Sc4InN5 (space group R-3m, rhombohedral), neutral N monovacancy (site 2 of 3), 30-atom supercell, referenced to the pure elements
functional: PET-OMat-S (machine-learned potential)
formation enthalpy: 3.6 eV

TaAs, (100) film, about 9 Å thick, with Ge for the outermost As
functional: RPBE
electron work function: 4.2 eV

ZrTiVN3 (space group P3m1, trigonal), neutral N monovacancy (next to 3 V and 3 Zr), periodic cell with 24 atoms
functional: PBE
DOS near EF (about ±0.4 eV): 0.501 states/eV per atom

Pd7Ga3 (space group C2/m, monoclinic), (010) slab, film 4.1 angstroms in thickness
functional: vdW-DF
electron work function: 4.6 eV